First-principles data

With LDA, we obtain for Ni3Sn4 in #12 an average DOS within approximately ±0.2 eV of the Fermi level of 0.414 states/eV per atom.